First-principles data

Formula & Space group & System & Method & Remark & Theoretical band gap [eV] \\
\hline
SrSnO$_2$ & Pmmn & start: r²SCAN & GW (G0W0@r2SCAN) & - & 2.36 \\
SnTeS & P2$_1$/c & - & DFT-HSE06 & - & 1.69 \\
Rb$_3$(O$_2$)$_2$F & Immm & - & DFT-HSE06 & - & 2.07 \\
Mo7ReS16 & Amm2 & - & DFT-HSE06 & - & 0.50 \\
Tb$_2$Ir$_2$Sn & C2/c & - & DFT-r2SCAN & 4f levels left out & 0.00 \\
UMn$_4$Al$_8$ & I4/mmm & - & DFT-r2SCAN & - & 0.00 \\
NdSc$_3$Hf$_4$O$_{14}$ & R-3m & - & GW (G0W0@r2SCAN) & 4f levels left out & 4.61 \\
LaMg$_6$Sn$_2$ & P4/mmm & - & DFT-r2SCAN & - & 0.00 \\
MgZrO$_3$ & R-3 & - & G0W0 with spin-orbit coupling & - & 7.03 \\
Ag$_2$CdSnTe$_2$Se$_2$ & Fmm2 & - & DFT-HSE06 & - & 0.41 \\
K$_2$MnO$_4$ & Pnma & - & DFT-HSE06 & - & 1.83 \\
Cs$_3$TaO$_4$ & Pnma & - & DD-RSH-CAM with spin-orbit coupling & - & 7.31 \\